r2SCAN gives substitutional Te neighboring substitutional S in Si-I (charge +2) (remark: such values missed their lab check; one k-point can split like atoms by about 0.3 eV; the frozen core may make Si's shifts 10 to 20% too large) a Si 2p binding energy shift relative to defect-free bulk in the initial-state approximation (single atom 5.2 Å from the defect centre) of 0.43 eV and an initial-state EB(defective) − EB(pristine) for Si 2p, averaged over 2 atoms 5.3 Å from the defect center of 0.43 eV.